Computed values

Crystal; System; Functional; Remark; Harm. freq. [1/cm]; Harmonic freq. (deuterated, H → D) [1/cm]
α-cristobalite SiO2(101) with 4.9 single silanols per nm²; band of the Hf-O stretch of OH bonded to Hf (one mode per cell) at the reacting site after the step Hf-O-H* + ZnEt2 → Hf-O-ZnEt* + C2H6 (earlier: HfCl4 binds at O-H and loses Cl as HCl, then H2O replaces the grafted group's Cl with OH, releasing HCl (three times)), 1.6 nm² cell; r2SCAN+rVV10; "such values missed their lab check in r2SCAN+rVV10; the product may have lower forms; less sure, as it couples to atoms that were held"; 614; 603